Calculated properties

Task: estimate the result of a mean-field microkinetic model on rev-vdW-DF2 (worse than guessing on published processes) for thermal ALD of Mo3Si on Si-terminated Mo3Si(110) from MoH2Cp2, then SiH4, then H2 (doses: 10 Pa for 2 s then 100 Pa for 10 s then 100 Pa for 10 s, with 5 s purges) (remark: this model missed its lab check; growth from the precursor alone may be false; the model has no sink for the precursor's carbon, so any that stays limits growth; no growth of Mo3Si; that may be false, as this functional puts deposition too far uphill).
Answer: net Mo growth per cycle (100 °C) 0.00 atoms/nm² and net Si growth per cycle (100 °C) 0.00 atoms/nm²

Q: What does a mean-field microkinetic model on r2SCAN+rVV10//rev-vdW-DF2 (worse than guessing on published processes) give for thermal ALD of Mo on Mo(110) from Mo((CH3)3CN)2(N(CH3)2)2, then O2, then CH3OH (doses: 10 Pa for 2 s then 100 Pa for 10 s then 100 Pa for 10 s, with 5 s purges) (remark: this model missed its lab check; the model has no sink for the precursor's carbon, so any that stays limits growth; saturation is unsure, as dense layers rebuild the surface; no growth of Mo; that may be false, as this functional puts deposition too far uphill)?
A: The net Mo growth per cycle (400 °C) is 0.0082 atoms/nm².

Task: estimate the result of a mean-field microkinetic model on rev-vdW-DF2 (worse than guessing on published processes) for thermal ALD of MoSi2 by sequential MoOCl4 and then SiH3N(CH3)2 exposures on Mo/Si-terminated tetragonal-phase MoSi2(110) (doses: 10 Pa for 2 s then 100 Pa for 10 s, with 5 s purges) (remark: this model missed its lab check; some by-products' volatility is assumed; no growth of MoSi2, with solid SiO2 favoured; that may be false, as this functional puts deposition too far uphill).
Answer: net Mo growth per cycle (100 °C) 0.00 atoms/nm², net Si growth per cycle (100 °C) 0.00 atoms/nm², net Mo growth per cycle (200 °C) 0.00 atoms/nm², net Si growth per cycle (200 °C) 0.00 atoms/nm², net Mo growth per cycle (300 °C) 0.00 atoms/nm² and net Si growth per cycle (300 °C) 0.0059 atoms/nm²